First-principles data

Within PBEsol on rescaled r2SCAN geometries, He migration by the interstitial mechanism in TiAlN2 (I41/amd) (remark: not checked against measurements) is found to have a migration barrier for 3D diffusion without ZPE correction of 0.46 eV and a 3D diffusion barrier with r2SCAN zero-point correction of 0.43 eV.

Oxygen interstitial migration in tantalum diboride (TaB2) (#191) was studied in RPBE on rescaled r2SCAN geometries (remark: not checked against measurements; the real crystal is probably full of vacancies, unlike this ideal one; a lower path may have been missed), where its migration barrier for 3D diffusion without ZPE correction equals 1.24 eV and its 3D diffusion barrier with r2SCAN zero-point correction equals 1.20 eV.